First-principles data

Within LDA on r2SCAN+rVV10 geometries, a free-standing (001) film of 6 cation layers cut from tetragonal (P42/nmc) HfO2 (indexed on a 3.6 × 3.6 × 5.2 Å cell, in-plane lattice relaxed, with areas as cut, bare) (remark: not checked against measurements; the film left that phase as it relaxed, and what it became depends on the search) is found to have a surface excess energy per unit area relative to the parent crystal, averaged over both sides of 1.164 J m⁻², an energy with respect to the bulk monoclinic (P21/c) phase of 422.5 meV per cation and a magnitude of the vacuum-level step across the film of 0.00 eV.

Within harmonic transition-state theory on RPBE//rev-vdW-DF2, the reaction Ti(N(CH3)2)2(NH2)* → Ti(HN(CH3)2)(N(CH3)2)(NH)* on N/Ti-terminated TiN(100) is found to have a log10 of the forward rate constant in s⁻¹ at 200 °C of 2.3, a log10 of the forward rate constant in s⁻¹ at 300 °C of 4.2, a log10 of the forward rate constant in s⁻¹ at 400 °C of 5.6 and a decadic logarithm of the backward rate coefficient in s⁻¹ at 300 °C of 8.2.

*SiHF → *SiH + *F on NbSi<sub>2</sub>(10-12) (Si-terminated) was studied in optB88-vdW//rev-vdW-DF2 (remark: not checked against measurements; the surface itself rearranges), where its ΔE<sub>rxn</sub> (species adsorbed separately) equals -0.02 eV.

Within ωB97M-V/SMD//B3LYP-D4, the aqueous cleavage of the Mo-O bond of MoO2(OH)-OMoO2OH (a cluster model of MoO3) by HF2⁻ (3 further explicit waters, etchant at 1 mol/L, a path on which the metal first binds the new group) (remark: this method missed its lab check; the change with temperature is unreliable; rough, as its top isn't a saddle; the metal has fewer neighbors than in many solids, so may react far more easily than its film; the metal may hold too few waters; ωB97M-V's barriers on metals are below measured ones; forms with a further bridge, which can be much lower, were left out) is found to have a Gibbs energy of activation at 80 °C taken as the largest increase from the reactants or any preceding minimum of 42.7 kJ/mol and a log10(k<sub>Eyring</sub>/s⁻¹) per bond at 80 °C with 1 mol/L etchant of 6.6.

An In atom (neighbours O at 2.06, 2.07, 2.07, 2.24 and 2.36 Å; nearest metal Ga at 3.05 Å; 3.46 Å from the defect) at an O vacancy (charge +1; the missing O was bonded to 1 In, 1 Ga and 1 Zn; nearest metals Ga at 1.7 Å, Zn at 2.0 Å, In at 2.5 Å, Ga at 3.1 Å and In at 3.5 Å) in amorphous indium gallium zinc oxide with an atomic ratio of In:Ga:Zn = 1:3:2 was studied in r2SCAN meta-GGA (remark: a learned potential made the glass; this form is never the stable one in HSE06), where its atomic s spin population ρ<sub>s</sub> in the PAW sphere equals -0.001 electrons, its spin-up minus spin-down p occupancy of the atom's PAW sphere equals -0.002 electrons and its d-orbital spin population in the atom's PAW sphere equals 0.000 electrons.

An O atom (bonded to 3 Ga; 2.85 Å from the defect) at an O vacancy holding two H (charge 0; as two H on metals; the missing O was bonded to 3 Ga; nearest metals Ga at 1.9 Å, Ga at 2.0 Å, Ga at 2.4 Å, Ga at 3.3 Å and Ga at 3.4 Å) in amorphous Ga-Zn oxide (Ga:Zn = 2:1) was studied in r2SCAN meta-GGA (remark: not checked against measurements; a learned potential made the glass; with the core hole its sign may differ), where its initial-state O 1s core-level binding energy shift relative to the O average in the defect-free film equals 0.60 eV and its ΔE<sub>B</sub>(O 1s, initial state) with respect to the same site in the defect-free cell equals -0.02 eV.

The reaction O-H* + Ru(tmm)(CO)3 → O-Ru(CO)3(tmm·H)* (Ru(tmm)(CO)3 = tricarbonyl(trimethylenemethane)ruthenium) at a full inhibitor layer of trimethoxy(propyl)silane (bound by Si(nPr)(OMe)3 + H* → SiC5H13O2* + CH4O; 2.8 per nm²), less one molecule per cell, on amorphous SiO<sub>2</sub> surface bearing 4.1 OH groups per nm² (1.45 nm² surface unit cell) was studied in HSE06-D3(BJ)//r2SCAN+rVV10 (remark: not checked against measurements; an unconfirmed saddle; one patch of a glass that a learned potential made; the slab has a lower form), where its transition-state energy relative to the separated reactants equals 0.84 eV, its E<sub>a</sub> from the adsorbed state equals 1.68 eV and its change in transition-state energy due to the inhibitor (inhibited − uninhibited, most favorable site on each) equals 0.72 eV.

Within DD-r2SCAN, the Br<sub>O</sub> defect in α-aluminum oxide (net spin moment: 0 μB for charge +5, 1 μB for charge +4) (remark: it has rearranged away from the named sites; one charge is never the lowest (negative U); an unsure charge correction; such values missed their lab check) is found to have a free-to-bound emission linewidth at 0 K (electron capture in charge state +5) of 0.72 eV.

O_i at the Al<sub>3</sub>Sc(111)/TiN(111) CSL interface (N-terminated TiN) (solute coverage 1 atom per 0.87 nm², 1:4 coincidence cell, 0° rotation, TiN strained -3.4% and -3.4%) was studied in r2SCAN meta-GGA (remark: this method missed its lab check; an idealized interface, with no sites tried inside the TiN; the fracture surfaces are metastable; the conductor would break within itself first), where its Rice-Wang ΔW<sub>sep</sub> per solute, solute retained on the cleaved Al<sub>3</sub>Sc surface (< 0 embrittling) equals -0.62 eV and its ΔW<sub>sep</sub> (solute on the Al<sub>3</sub>Sc fracture surface) equals -0.11 J m⁻².

Within r2SCAN meta-GGA, the antipolar Pbca phase of ZrO<sub>2</sub> with 6.25% Ge substitution on the cation sublattice (epitaxially strained to the (001) plane of the polar phase at +3% biaxial strain, in its own lowest-energy orientation, single Zr<sub>30</sub>Ge<sub>2</sub>O<sub>64</sub> SQS) (remark: not checked against measurements) is found to have a relative energy ΔE (vs. monoclinic film) of 140.1 meV per formula unit.

MoO<sub>2</sub>Cl<sub>2</sub> on a free-standing WSe<sub>2</sub> monolayer (non-dissociative adsorption, θ = 0.66 nm⁻²) was studied in RPBE-D3//r2SCAN+rVV10 (remark: not checked against measurements), where its adsorption energy (negative if bound) equals -0.55 eV.

the removal of one hydrogen atom from an isolated SnH<sub>3</sub>Cl molecule to leave SnH<sub>2</sub>Cl was studied in ωB97M-V//ωB97X-D3(BJ) (remark: not checked against measurements), where its BDE at 0 K equals 3.14 eV.

H-terminated Si(111) (one H per top Si atom) with 1.7 HCl per nm² adsorbed (surface unit cell of 1.15 nm²) was studied in RPBE//r2SCAN+rVV10 (remark: a rebuilt layer, which a real surface needn't reach; r2SCAN+rVV10 missed its lab check on level shifts), where its surface-modification-induced change in vacuum level relative to the electrostatic potential at the slab center equals 0.45 eV.

Within PW6B95-D3(BJ)//ωB97X-D3(BJ), the gas-phase abstraction Ru(EtCp)2 + CH3 → Ru(cyclo[C(CHCH3)CHCHCHCH])(EtCp) + CH4 (remark: the same calculation in ωB97M-V missed its lab check on activation energies) is found to have an activation enthalpy at 298 K relative to the separated reactants on the doublet surface of 29.0 kJ/mol.

cubic boron arsenide (space group F-43m) was studied in r2SCAN + Boltzmann transport (3- and 4-phonon scattering) (remark: only informally compared with measurements), where its isotopically pure lattice thermal conductivity at 300 K equals 1710 W/(m K).

Within rev-vdW-DF2//r2SCAN+rVV10, the reaction Hf(acac)3* + F* → Hf vacancy + HfF(acac)3(g) at a top Hf atom (originally bonded to already come out onto the surface, 6.3 Å from its site, and has 6 F) on fluorinated (-111) facet of m-HfO<sub>2</sub> carrying 18.3 F per square nanometre (reconstructed surface, 1.31 nm² cell) (remark: not checked against measurements; crowded by its periodic images; the surface has many rebuilt forms, and lower ones may exist; the surface is metastable, as it has a lower form) is found to have an E<sub>des</sub> of the etch product of 3.58 eV.

Within r2SCAN + Boltzmann transport with a constant relaxation time, InPd<sub>2</sub>La (space group P6<sub>3</sub>/mmc) (cell and coordinates from the r²SCAN meta-GGA) (remark: this method missed its lab check on Hall coefficients for a constant mean free path) is found to have a weak-field ordinary Hall coefficient at 295 K with the magnetic field along the a axis of -1.80 ×10⁻¹⁰ m³/C, an ordinary part of the weak-field Hall coefficient at 295 K for H//c (R<sub>H</sub> < 0 if electron-like) of -1.48 ×10⁻¹⁰ m³/C and a directionally averaged low-field Hall coefficient R<sub>0</sub> at T = 295 K of -1.69 ×10⁻¹⁰ m³/C.

An In atom (with a share of the trapped electrons; neighbours O at 2.05, 2.19, 2.25 and 2.27 Å; nearest metal Zn at 2.93 Å; 1.76 Å from the defect) at an O vacancy (charge 0; the missing O was bonded to 2 In and 1 Zn; nearest metals Zn at 1.7 Å, In at 1.8 Å, In at 2.3 Å, Ga at 3.2 Å and Ga at 3.2 Å) in amorphous InGaZnO4 (cooled at 270 K/ps) was studied in r2SCAN ΔSCF (remark: not checked against measurements; a learned potential made the glass), where its In 3d core-level binding energy shift relative to the In average in the defect-free film equals -0.76 eV.

Within rev-vdW-DF2//r2SCAN+rVV10, the reaction Al* + PMe3(g) → Al(PMe3)* at a top Al atom (originally bonded to 5 F) on amorphous AlF<sub>3</sub> (surface unit cell of 1.39 nm²) (remark: not checked against measurements; a state may be metastable; one site of one small amorphous model) is found to have a ligand-uptake reaction energy of -1.08 eV.

Within rev-vdW-DF2, Th3P4-type hafnium(IV) nitride (remark: not checked against measurements) is found to have a Δ<sub>f</sub>G at T = 200 °C, harmonic, referenced to Hf(s) + N<sub>2</sub>(g) at p(N<sub>2</sub>) = 1 bar of -1.456 eV atom⁻¹, a Δ<sub>f</sub>G at T = 300 °C, harmonic, referenced to Hf(s) + N<sub>2</sub>(g) at p(N<sub>2</sub>) = 1 bar of -1.402 eV atom⁻¹ and a Δ<sub>f</sub>G at T = 400 °C, harmonic, referenced to Hf(s) + N<sub>2</sub>(g) at p(N<sub>2</sub>) = 1 bar of -1.348 eV atom⁻¹.

Within HSE06 on r2SCAN+rVV10 geometries, vacancy-compensated Mg-doped wurtzite GaN (Mg on 6.25% of cation sites, vacancies on 2.08% of N sites) (0 GPa, one Ga<sub>45</sub>Mg<sub>3</sub>N<sub>47</sub> quasirandom supercell, spatially uniform +P to −P switching through P6_3/mmc) is found to have a calculated VBM–CBM gap (at the transition state) of 1.6 eV.

near-interface oxygen vacancy in a-HfO<sub>2</sub>/a-In<sub>3</sub>GaZn<sub>2</sub>O<sub>8</sub> (in the amorphous In<sub>3</sub>GaZn<sub>2</sub>O<sub>8</sub>, 6.4 Å away from interface 1) was studied in HSE06 hybrid DFT (remark: one site in one model; one charge is only metastable; a lower structure may be missing; this method missed its lab check), where its E<sub>t</sub> − E<sub>v</sub> (+2/+1), a-In<sub>3</sub>GaZn<sub>2</sub>O<sub>8</sub> equals 3.74 eV.

Within r2SCAN + T-matrix and Boltzmann transport, the Ag<sub>In</sub> defect in bixbyite indium(III) oxide (In(C2) site, charge q = 0, n<sub>def</sub> = 1e20 cm⁻³) (remark: this method missed its lab check; the change in the bonds probably reaches beyond the atoms calculated) is found to have a lattice thermal conductivity (T = 300 K, boundary mean free path Λ<sub>b</sub> = 20 nm) of 3.64 W/(m K), a lattice thermal conductivity (T = 300 K, boundary mean free path Λ<sub>b</sub> = 100 nm) of 6.07 W/(m K) and a lattice thermal conductivity (T = 300 K, boundary mean free path Λ<sub>b</sub> = 1000 nm) of 10.2 W/(m K).

the gas-phase dissociative electron attachment e⁻ + nBu → CH3CH2CH2CH + H⁻ (parent molecule: butyl radical) was studied in CCSD(T)//ωB97X-D3(BJ) (remark: not checked against measurements; a ground state's spin is unsure), where its 0 K thermochemical threshold energy equals 3.86 eV.